Computed values

- clean Ru(0001) surface, one impact of a neutral 5 eV F atom, θ_i = 0° from the normal, aim point 0.1 Å off the topmost Ru, impact parameter b = 0.10 Å (top Ru) and 1.48 Å (Ru, 2.0 Å deep), T_slab = 0 K: r2SCAN molecular dynamics (remark: the total energy wasn't well conserved; one trajectory, not a mean) kinetic energy of the atoms remaining in or on the target in the last MD frame (106 fs) 1.67 eV, potential energy change at the end of the simulation (106 fs) 2.07 eV, energy dissipated by the damping representing the surrounding solid by the end of the 106 fs run 0.02 eV
- monolayer of MoS2, one impact of a neutral 25 eV Ar atom, incident along the normal, aimed at a point 0.1 Å from the highest Mo atom, on a line that passes 1.77 Å from S at the top and 1.80 Å from S at the top, slab at 0 K: r2SCAN molecular dynamics (remark: one trajectory, not a mean) kinetic energy of the atoms remaining in or on the target in the last MD frame (396 fs) 5.98 eV, potential energy change at the end of the simulation (396 fs) 12.54 eV, energy dissipated by the damping representing the surrounding solid by the end of the 396 fs run 1.87 eV
- bare silicon (100) with p(2×2) dimer buckling, one impact of a neutral 15 eV Ar atom, incident along the normal, aimed at a point 0.1 Å from the middle of the widest gap between the top atoms, on a line that passes 2.00 Å from Si 1.4 Å below the top and 0.10 Å from Si 2.7 Å below the top, slab at 0 K: r2SCAN molecular dynamics (remark: one trajectory, not a mean) kinetic energy of the atoms remaining in or on the target in the last MD frame (702 fs) 4.15 eV, potential energy change at the end of the simulation (702 fs) 4.55 eV, energy dissipated by the damping representing the surrounding solid by the end of the 702 fs run 6.04 eV
- clean Pt(111) surface, one impact of a neutral 6.8 eV Xe atom, incidence angle 45° from the surface normal, impact parameters 0.88 and 1.29 Å to two top-layer Pt atoms, slab at 0 K: r2SCAN molecular dynamics (remark: one trajectory, not a mean) kinetic energy of the atoms remaining in or on the target in the last MD frame (380 fs) 1.64 eV, potential energy change at the end of the simulation (380 fs) 1.17 eV, energy dissipated by the damping representing the surrounding solid by the end of the 380 fs run 0.77 eV
- bare W(100), one impact of a neutral 8 eV He atom, incident along the normal, on a line that passes 0.35 Å from W 1.5 Å below the top and 1.87 Å from W 3.1 Å below the top, slab at 0 K: r2SCAN molecular dynamics (remark: one trajectory, not a mean) kinetic energy of the atoms remaining in or on the target in the last MD frame (113 fs) 0.34 eV, potential energy change at the end of the simulation (113 fs) 0.46 eV, energy dissipated by the damping representing the surrounding solid by the end of the 113 fs run 0.06 eV
- graphite(0001) slab, one impact of a neutral 5 eV Ar atom, incidence angle 60° from the surface normal, impact parameters 1.80 and 0.95 Å to two top-layer C atoms, slab at 0 K: r2SCAN molecular dynamics (remark: the total energy wasn't well conserved; the error in the total energy is over a tenth of the energy lost; one trajectory, not a mean) kinetic energy of the atoms remaining in or on the target in the last MD frame (239 fs) 0.96 eV, potential energy change at the end of the simulation (239 fs) 0.09 eV, energy dissipated by the damping representing the surrounding solid by the end of the 239 fs run 0.34 eV